DFT results

Formula	System	Method	Result
gas-phase reaction Ru(chd)(CO)2 + Si(NH2)4 → RuH(NHSi(NH2)3)(chd)(CO)2	second reactant: a molecular model of an amino group; surface modeled: silicon nitride; chd: 1,3-cyclohexadiene	ωB97X-D3(BJ)	Hirshfeld charge on the Ru in the first reactant 0.30 e; H-N distance (reacting bond in the second reactant) 1.01 Å; H-N Mayer bond order (reacting bond in the second reactant) 0.95
oxidative addition reaction Ru(C₆H₆) + H₂O → RuH(C₆H₆)(OH) in the gas phase	-	ωB97X-V	Hirshfeld charge on the Ru in the first reactant 0.20 e
the gas-phase reaction Ru(tmm)(CO)2 + Si(OH)(NH2)3 → RuH(OSi(NH2)3)(tmm)(CO)2	second reactant: a molecular model of a silanol on nitride; surface modeled: silicon nitride; tmm: trimethylenemethane	ωB97X-D3(BJ)	Hirshfeld charge on the Ru in the first reactant 0.34 e; H-O distance (reacting bond in the second reactant) 0.96 Å; H-O Mayer bond order (reacting bond in the second reactant) 0.94
oxidative addition reaction Ru(CO)₃ + H₂O → RuH(OH)(CO)₃ in the gas phase	-	ωB97X-D3(BJ)	Hirshfeld charge on the Ru in the first reactant 0.20 e; O-H distance (reacting bond in the second reactant) 0.96 Å; O-H Mayer bond order (reacting bond in the second reactant) 1.00; Hirshfeld charge on the O in the second reactant -0.33 e
gas-phase oxidative addition Ru(acac)2(CO) + H2 → RuH2(acac)2(CO)	acac: acetylacetonate	ωB97X-D3(BJ)	Hirshfeld charge on the Ru in the first reactant 0.49 e; H-H distance (reacting bond in the second reactant) 0.76 Å; H-H Mayer bond order (reacting bond in the second reactant) 1.00